Calculated properties

Formula; Space group; Case; Method; Result
TaNb3AsP3; Cm; -; PET-OMat-S (machine-learned potential); volume 16.5 Å³ per atom
rubidium lanthanum thallium selenide (RbLa2TlSe4); P-6m2; on the lattice of RbY2TlSe4; PBEsol+SOC; computed smallest direct gap 1.980 eV